{"formula": "Pb single atom + V_S(top) + V_S(bottom), nearest pair, in free-standing 1T-ZrS2 monolayer", "case": "at the transition state for crossing the sheet", "xc": "r2SCAN+rVV10", "remark": "the spin state depends on the k-mesh", "Hirshfeld magnetic moment of Pb [Bohr magnetons]": 0.00, "M_tot [Bohr magnetons]": 2}